When Ti3MoIr2 (Cmmm) is calculated with PBEsol, the min. optical phonon freq. at Γ (imag. as negative) is 112.2 1/cm, the electron-phonon coupling parameter is 0.291 and the electron mean free path at room temperature is 11.41 nm.

We ran PBEsol+DMFT on Li4Rh4PbSi3 (I4mm) and found that its computed energy gap is 0.0 eV.

When SrPd2Ga (R-3m) is calculated with BEEF-vdW, the E_f is -0.7 eV atom⁻¹.

When KLiCu2Br4 (I222) (-1% uniaxial strain along [010]) is calculated with HSE06, the computed energy gap is 3.4 eV.

When ordered PbS0.6Se0.4 (R-3m) is calculated with HSE06, the volume is 28 Å^3/atom.

We ran PET-MAD-S 1.6 (machine-learned potential) on SrGeSSe (P4/mmm) and found that its E_f is -1.2 eV atom⁻¹.

When Au2Zn (Cmc21) (on the lattice of Au2Al) is calculated with r2SCAN, the near-Fermi-level density of states (DOS, window half-width ≈ 0.2 eV) is 0.299 states/eV per atom, the free-carrier plasma energy averaged over all directions is 7.659 eV and the bulk resistivity × MFP, directional mean is 9.757 10⁻¹⁶ Ω m².

When Sc2SbSe (R-3m) is calculated with PET-OMat-S (machine-learned potential), the bulk modulus K is 73 GPa.

We ran r2SCAN on Ni2AlSi2 (P-3m1) and found that its density ρ is 5.324 g/cc, its mean nearest-neighbour (NN) spacing is 2.280 Å, its unit-cell parameter a is 3.936 Å, its length of lattice vector c is 4.663 Å and its avg. NN distance at the Ni site (11 neighbors) is 2.502 Å.

We ran HSE12 on CsRbH4N2 (Pm) and found that its computed energy gap is 3.8 eV.

We ran r2SCAN on CsZnGaF6 (P312) (with the lattice vectors of CsZnAlF6) and found that its min. optical phonon freq. at Γ (imag. as negative) is 61.58 1/cm, its mean high-frequency relative permittivity is 2.054, its n_avg (long-wavelength limit, mean over directions) is 1.433 and its birefringence n∥ − n⊥ relative to the optic axis is -0.014.

When ordered LiSe0.75S0.25 (P3m1) is calculated with LDA (remark: without LO-TO splitting), the highest phonon wavenumber at q = 0 (without LO–TO splitting) is 346 1/cm.

We ran rVV10 on Sn2TiTe6 (C2/m) and found that its avg. NN distance at the Te site (3 neighbors) is 2.987 Å.

We ran PET-OMAD-S (machine-learned potential) on Hg4SSe2Te (Pmm2) and found that its bulk modulus K is 48 GPa.

When Zn2La2CuAgP4 (Cm) is calculated with r2SCAN (remark: doubtful), the average electron effective mass is 0.34 m0.

We ran PET-OMat-S (machine-learned potential) on Li2BaCaBi2 (P-3m1) and found that its Hill-averaged shear modulus GH is 23.06 GPa, its VRH-averaged elastic modulus E is 54.57 GPa, its elastic stiffness constant C11 is 64.78 GPa, its elastic stiffness constant C12 is 11.97 GPa, its elastic stiffness constant C13 is 14.01 GPa and its elastic stiffness constant C33 is 50.19 GPa.

We ran HSE06 on Ta6Ge2P (P-62m) (remark: doubtful: it includes the strain energy of another functional's geometry) and found that its E_f is -0.5 eV atom⁻¹.

When Cd2HgZn3Se6 (P3m1) is calculated with PBEsol, the Hill-averaged shear modulus GH is 19.80 GPa, the VRH-averaged elastic modulus E is 53.20 GPa, the elastic stiffness constant C11 is 81.74 GPa, the elastic stiffness constant C12 is 44.10 GPa and the elastic stiffness constant C13 is 38.97 GPa.

We ran BEEF-vdW on SnHfV2S8 (P2/m) (with the lattice vectors of SnHfNb2S8) and found that its near-Fermi-level density of states (DOS, window half-width ≈ 0.4 eV) is 0.568 states/eV per atom, its degree of spin polarisation around EF is 71.88 % and its largest atomic spin magnetic moment is 1.221 Bohr magnetons.

We ran PBEsol on MgNi3Ag2 (P-3m1) (with the lattice vectors of MgPd3Ag2) and found that its min. optical phonon freq. at Γ (imag. as negative) is 61.98 1/cm.

When GeTiO4 (Cc) ((100) biaxial strain, ε = +2%) is calculated with r2SCAN (remark: doubtful: the cells may differ in a second way, such as a distortion that only some of them made, so their differences needn't come from the stated change), the density ρ is 2.453 g/cc and the lattice strain perpendicular to the (100) planes is -0.757 %.

When CaPdRhGe2 (I-4m2) is calculated with r2SCAN, the unit-cell parameter a is 4.172 Å, the length of lattice vector c is 10.44 Å, the density ρ is 7.214 g/cc and the mean nearest-neighbour (NN) spacing is 2.623 Å.

We ran AM05+SOC on NbNi (P4/mmm) (with the lattice vectors of NbPt) and found that its near-Fermi-level density of states (DOS, window half-width ≈ 0.2 eV) is 1.044 states/eV per atom and its largest atomic spin magnetic moment is 0.001 Bohr magnetons.

We ran AM05 on BaMg3La2 (P4/mmm) (remark: without LO-TO splitting) and found that its highest phonon wavenumber at q = 0 (without LO–TO splitting) is 200 1/cm.